First-principles data

* BaNiPb3 [I4mm]: DFT-HSE06 density of states N(E) averaged over approximately E_F ± 0.2 eV 0.308 states/eV per atom
* CuNb5 [P4/mmm, no. 123]: r²SCAN+rVV10 density of states N(E) averaged over approximately E_F ± 0.2 eV 0.938 states/eV per atom